formula & space group & case & theory & remark & result \\
\hline
PtZrSi & Pnma & (001)-oriented surface, Zr-terminated, with Si beneath & r²SCAN & - & work function φ 3.87 eV \\
SrY2RhO6 & P21/c & (11-1) surface, ending in O over Y2O and O & r²SCAN & - & surface energy 0.98 J m⁻² \\
Mg2ZnTe3 & Cc & N on Te's site, site 4a at 0.38 0.24 0.62 & r2SCAN+rVV10 with HSE06 band edges & further charges may be stable & transition level ε(0/-) measured from the VBM 0.35 eV; transition level ε(0/-) measured down from the CBM 2.57 eV \\
YP5 & P21/m & C on P's site, site 4f at 0.38 0.59 0.05 & r2SCAN with HSE06 band edges & - & number of unpaired electrons in the +1 charge state 0.00; number of unpaired electrons in the 0 charge state 1; number of unpaired electrons in the -1 charge state 0.00 \\
Ir$_{4}$Sc$_{5}$Si$_{10}$ & P4/mbm & (110)-oriented surface, terminated by 2 Sc, with 2 Si beneath and, on the other side, terminated by 2 Si, with ScSi$_{4}$ beneath & r²SCAN & - & γ$_{avg}$ 1.56 J m⁻²; mean surface stress (f$_{xx}$ + f$_{yy}$)/2 (tension positive) 2.8 N/m \\
MnMg$_{3}$H$_{7}$ & P6$_{3}$/mmc & (10$\bar{1}$0)-oriented surface, Mg$_{2}$H$_{3}$-terminated, with 4 H beneath & r²SCAN & - & out-of-plane displacement of outer hydrogen atoms (positive away from the slab centre) 0.13 Å; out-of-plane displacement of outer magnesium atoms (positive away from the slab centre) -0.26 Å \\
ZrSi$_{2}$ & Fddd & (111)-oriented surface, Si-terminated, with Si and Zr beneath & r²SCAN & - & out-of-plane displacement of outer silicon atoms (positive away from the slab centre) -0.57 Å \\
Te$_{2}$O$_{3}$F$_{2}$ & P$\bar{1}$ & interstitial Te & HSE06 & - & transition level ε(3-/4-) measured from the VBM 3.99 eV; transition level ε(3-/4-) measured down from the CBM 0.67 eV \\
V$_{6}$Si$_{5}$ & Ibam & (010)-oriented surface, Si-terminated, with VSi beneath & r²SCAN & - & work function φ 4.79 eV \\
ZrS$_{2}$ & R$\bar{3}$m & (0001)-oriented surface, S-terminated, with Zr, S and S beneath & r2SCAN+rVV10 & - & surface energy 0.15 J m⁻² \\
Zn$_{2}$Sr$_{2}$As$_{3}$ & C2/m & vacant Zn site, 4i site at (0.46, 0, 0.19), under the growth conditions most favorable for the defect & r2SCAN with HSE06 band edges & further charges may be stable & charge-state -2 formation energy (E$_{F}$ at the VB maximum) 1.09 eV \\
Sr7GeN6 & Pbcn & (112) surface, ending in 2 Sr (out of Sr3N) over SrN (out of Sr3N) and Sr, from the bulk band edges & r²SCAN & - & ionisation energy 2.13 eV \\